With DFT-r2SCAN, we obtain for Cs<sub>3</sub>BaTc<sub>2</sub>O<sub>8</sub> in P-3m1 a nearest neighbours (Tc–O) of 1.75 Å, a nearest neighbours (Ba–O) of 2.64 Å and a nearest neighbours (Cs–O) of 2.87 Å.
With DFT-r2SCAN, we obtain for Ca<sub>2</sub>Cu<sub>3</sub>InGe<sub>4</sub> in P-4m2 a nearest neighbours (Cu–Ge) of 2.37 Å, a nearest neighbours (In–Ge) of 2.66 Å and a nearest neighbours (Ca–Cu) of 3.15 Å.
With r2SCAN+U+rVV10, we obtain for TlBaCu<sub>2</sub>Cl<sub>6</sub> in C2/c a nearest neighbours (Cu–Cl) of 2.21 Å, a nearest neighbours (Ba–Cl) of 3.09 Å and a nearest neighbours (Tl–Cl) of 3.16 Å.
With DFT-r2SCAN, we obtain for Sc<sub>4</sub>NiAu<sub>3</sub> in P4/mmm a nearest neighbours (Sc–Ni) of 2.78 Å and a nearest neighbours (Sc–Au) of 2.91 Å.
Calculations on ordered PdIn<sub>0.75</sub>Ga<sub>0.25</sub> in R3 with DFT-r2SCAN yield a nearest neighbours (Pd–Ga) of 2.54 Å and a nearest neighbours (Pd–In) of 2.72 Å.
With DFT-r2SCAN, we obtain for BaCuTiSe<sub>3</sub> in Cmcm a nearest neighbours (Cu–Se) of 2.40 Å, a nearest neighbours (Ti–Se) of 2.66 Å and a nearest neighbours (Ba–Se) of 3.28 Å.
With r2SCAN+U, we obtain for Fr2KNiF6 in I4/mmm a nearest neighbours (Ni–F) of 1.83 Å, a nearest neighbours (K–F) of 2.60 Å and a nearest neighbours (Fr–F) of 3.17 Å.
With DFT-r2SCAN, we obtain for RbOsSbO<sub>6</sub> in Imma a nearest neighbours (Os–O) of 1.89 Å, a nearest neighbours (Sb–O) of 1.96 Å and a nearest neighbours (Rb–O) of 3.10 Å.
Calculations on VRhIr in Cmcm with DFT-r2SCAN yield a nearest neighbours (Rh–Rh) of 2.62 Å and a nearest neighbours (V–Ir) of 2.64 Å.
Calculations on Ni<sub>2</sub>PtSi<sub>4</sub> in R-3m with DFT-r2SCAN yield a nearest neighbours (Ni–Si) of 2.28 Å and a nearest neighbours (Ni–Pt) of 2.52 Å.
Calculations on RbKPaCl6 in P-31c with r2SCAN+rVV10 yield a nearest neighbours (Pa–Cl) of 2.65 Å, a nearest neighbours (K–Cl) of 3.11 Å and a nearest neighbours (Rb–Cl) of 3.25 Å.
With DFT-r2SCAN, we obtain for AuIn<sub>2</sub> in C2/m a nearest neighbours (Au–In) of 2.80 Å.